## *NHN → *NH + *N over W(110)
optB88-vdW//rev-vdW-DF2 results
remark: the same calculation in rev-vdW-DF2 missed its lab check
E_a from the adsorbed reactant: 0.15 eV

## amorphous InGaZnO_x (In/Ga/Zn molar ratio 10/1/1), In atom (neighbours O at 2.08, 2.12, 2.15, 2.18 and 2.33 Å; nearest metal Zn at 3.05 Å), defect-free, melt-quenched sample 1
r2SCAN ΔSCF results
remark: not checked against measurements; a learned potential made the glass
In 3d core-level binding energy shift relative to the In average in the defect-free film: 0.32 eV

## the gas-phase reaction Ge(OiPr)2 → Ge(OiPr) + OiPr
a collision-limit estimate on PBE0-D3(BJ) results
remark: not checked against measurements
log10 of the upper-bound first-order rate constant (s⁻¹) in the high-pressure limit at 200 °C: -21.7
log10 of the upper-bound first-order rate constant (s⁻¹) in the high-pressure limit at 300 °C: -14.5
log10 of the upper-bound first-order rate constant (s⁻¹) in the high-pressure limit at 400 °C: -9.4

## gaseous GaMe2, name: dimethylgallium
B2GP-PLYP-D3(BJ)//ωB97X-D3(BJ) results
remark: not checked against measurements
vertical ionization energy: 6.97 eV
adiabatic ionization potential: 5.87 eV
EA_vert: 0.54 eV
adiabatic electron affinity: 0.93 eV
vertical detachment energy of the anion: 1.22 eV